Calculated properties

Within r2SCAN on HSE06 geometries, C in an interstitial position (C_i) in Ge-I (at the measured lattice, charge +1, spin 1/2, about C2v symmetry, nucleus: Ge with 4 Ge at 2.39 to 2.45 Å, 3.53 Å from the atom with the most spin, mean of 2 alike) (remark: the isotropic part lacks core polarization) is found to have a ⁷³Ge Fermi contact hyperfine interaction of -14.0 MHz and a uniaxial part (A∥ − A_iso)/2 of the Ge-73 hyperfine tensor of -2.56 MHz. Within hybrid DFT (HSE06), substitutional Ni on the Si site (Ni_Si) in sinoite (N2OSi2) (charge +1, spin 5/2, about C1 symmetry, nucleus: Ni with 1 O at 1.75 Å and 3 N at 1.85 to 1.89 Å, part of the defect and with the most spin) (remark: not checked against measurements; the sign means little, as η is near 1) is found to have an eQV_zz/h for ⁶¹Ni of -15.3 MHz and an EFG asymmetry parameter η of 0.96. Within DFT (r2SCAN), an O atom (bonded to 4 In; 2.60 Å from the defect) at an O vacancy holding two H (charge +2; as one H on metal and a hydroxyl; the missing O was bonded to 4 In; nearest metals In at 2.1 Å, In at 2.1 Å, In at 2.4 Å, In at 2.6 Å and In at 3.5 Å) in non-crystalline In2O3 (remark: not checked against measurements; a learned potential made the glass; without the cell's charged background, about 0.2 eV higher per unit of positive charge; with the core hole its sign may differ) is found to have a ΔEB(O 1s, initial state) with respect to the pristine-film O average of 0.82 eV and an O 1s binding energy shift in the initial-state approximation, relative to the same atom without the defect of 0.24 eV. Within LAK on r2SCAN geometries, cubic BN (F-43m) with Cd on 3.12% of the B sites (2.7×10²¹ cm⁻³) (periodic array of neutral dopants, at the undoped r2SCAN lattice, no spin-orbit coupling) (remark: not checked against measurements) is found to have a mag. moment/dopant of 1 Bohr magnetons, a Cd local moment of 0.15 Bohr magnetons and a spin magnetic moment on the atoms coordinating Cd of 0.47 Bohr magnetons. A defect pair of a substitutional Be impurity and a substitutional N impurity (Be_C–N_C) in cubic diamond (C) (in its lowest form at each charge) was studied in hybrid DFT (HSE06), where its charge-state transition level (−/0) referenced to the VBM equals 1.25 eV, its pressure coefficient of ε(0/-1) − EV equals -1 meV/GPa and its pressure coefficient of EC − ε(0/-1) equals 7 meV/GPa. cleavage of SiH3CH3* into SiH2CH3* and H* on CsCl-structured RuSi(110) with Ru/Si termination and 7.2 preadsorbed Cl per nm² (0.97 nm² cell) was studied in rev-vdW-DF2 (remark: this method missed its lab check on clean surfaces' barriers; the surface itself rearranges; the layer rearranges into a higher form than its reference, and a lower one may exist), where its ETS − E(separately adsorbed products) equals 0.45 eV, its apparent activation energy relative to the gas-phase reactant equals -0.46 eV and its coverage-induced shift of the transition-state energy from its clean-surface value, both relative to the gas phase equals 0.83 eV. Within hybrid DFT (HSE06), O in an interstitial position (O_i) in ordered GeSe0.25S0.75 [P-1] (an ordered alloy) (remark: a lower state may be missing; this method missed its lab check) is found to have a charge-state transition level (2−/0) referenced to the VBM of 1.14 eV and a charge-state transition level (2−/0) under the CBM of 0.50 eV. A defect pair of substitutional Fe on the Ga site and substitutional Li on the Ga site (Fe_Ga–Li_Ga) in β-Ga2O3 (charge -2, spin 5/2, on the Ga site with 6 O at a mean 2.00 Å and the Ga site with 6 O at a mean 2.00 Å, about C1 symmetry, nucleus: O with 2 Ga at 1.81 to 1.93 Å, 1 Fe at 2.01 Å and 1 Li at 2.28 Å, 2.01 Å from the atom with the most spin) was studied in DD-PBE0 on HSE06 geometries, where its ¹⁷O A_iso equals -13.1 MHz, its ¹⁷O anisotropic HFCC A_aniso (A∥ = A_iso + 2A_aniso) equals -2.51 MHz, its ¹⁷O CQ equals 4.39 MHz and its Voronoi spin population of the atom equals 0.102 electrons.